Computed values

formula, space group, case, theory, remark, isotropic ²⁷Al hyperfine coupling a [MHz], axial ²⁷Al hyperfine coupling b (A∥ = a + 2b) [MHz]
wurtzite AlN, -, "N_Al defect, charge -2, spin 1, about Cs symmetry, nucleus: Al with 4 N at 1.86 to 1.92 Å, 2.89 Å from the atom with the most spin", DFT-HSE06, the isotropic part lacks core polarization, 33.3, 3.55
α-Al2O3, "R-3c, no. 167", "H_i defect, charge 0, spin 1/2, about S6 symmetry, nucleus: Al with 6 O at 1.89 to 1.97 Å and 1 H at 1.93 Å, 1.93 Å from the atom with the most spin, mean of 2 alike", PBEsol on HSE06 geometries, this charge is never the stable one; the isotropic part lacks core polarization, -16.2, 3.12